Computed values

According to r²SCAN, a neutral N vacancy (site 2 of 3) in Hf6N5 (C2/m) (33-atom cell, N-rich) (remark: doubtful) has a ΔE_f of 3.64 eV.
At the PET-OMAD-S (machine-learned potential) level, the neutral V_Ge defect (site 6 of 8) in ordered Sn0.4375Si0.0625Ge0.5 (#1) (32-site supercell, all Δμ = 0 relative to the elemental phases) shows a ΔE_f of 1.93 eV.